crystal, symmetry, case, theory, remark, energy of substitution [eV]
Y3ZnAl2, P4/mmm, "Ga on the Al site (GaAl), 1 of 8 replaced", BEEF-vdW, -, -0.3
ScFeGe, P4/nmm, "Pt on the Fe site (PtFe), 1 of 8 replaced", PBEsol, -, -1.0
Nb4C2SiGe, P-6m2, "P substituting for C, 1 in 8", PBEsol, -, 0.8
InGa3Al2As6, P1, "Ge substituting for As (site 6 of 6), 1 in 12", PBEsol, -, 1.5
W2MoAl, P42/mmc, "In on the Al site (InAl), 1 of 8 replaced", r²SCAN+SOC, doubtful: it includes the strain energy of another functional's geometry, 1.8
Ga5Al3P8, Cm, "Ge substituting for P (site 4 of 8), 1 in 16", PBEsol, -, 1.7
Sc2Ir3Rh3B4, P2/m, "Ru substituting for Ir (site 1 of 2), 1 in 6", LDA, doubtful: it includes the strain energy of another functional's geometry, 0.2
L12 Pt3Ag, Pm-3m, "Sn on the Ag site (SnAg), 1 of 8 replaced", AM05, doubtful: it includes the strain energy of another functional's geometry, -1.5